Calculated properties

| compound | case | functional | remark | segregation energy from a substitutional site in bulk Ru (negative if bound) [eV] |
|---|---|---|---|---|
| Cu at the (10-12)[1-210] symmetric tilt grain boundary of hcp Ru | substituting for Ru 2.9 Å from the boundary plane, one solute atom per 0.69 nm² | r2SCAN | this method missed its lab check | -0.17 |